* clean NiAl(110) surface, surface Ni atom (bonded to 6 Al and 4 Ni, and to Ga of the adsorbate; 0.2 Å below the adsorbate-free surface's top heavy atom) beside reacted GaCl3 (split into Cl2Ga (on Al and Ni) and Cl (on Al and Ni)), θ = 1.08 nm⁻²: r2SCAN on r2SCAN+rVV10 geometries (remark: other products may be lower) ground-state q_Bader(Ni) -1.69 e, Bader charge of Ni with the core hole (hole charge included) -0.91 e
* pristine NiSi(010) in the Pnma setting with b as the smallest lattice parameter, surface Ni atom (bonded to 4 Si, and to S of the adsorbate; 0.2 Å above the adsorbate-free surface's top heavy atom) beside intact adsorbed EtSH, θ = 0.89 nm⁻²: r2SCAN on r2SCAN+rVV10 geometries (remark: the thin slab distorts; the surface is metastable, as it has a lower form; at best metastable, as a reacted form is lower) ground-state q_Bader(Ni) -0.35 e, Bader charge of Ni with the core hole (hole charge included) 0.01 e